wurtzite gallium phosphide, (10-10) surface, 10.1-Å-thick slab / PET-OMat-S (machine-learned potential) / surface energy per unit area 0.64 J/m^2 [measured: GaP (F-43m): surface energy 0.94 J/m² ((110) face, fracture energy, fracture experiments)]
zinc blende tantalum carbide, (110) surface, 10.1-Å-thick slab / PBEsol (remark: doubtful: it includes the strain energy of another functional's geometry) / surface energy per unit area 2.60 J/m^2 [measured: TaC (phase not stated): mean surface energy 1.29 J/m² (1373 K)]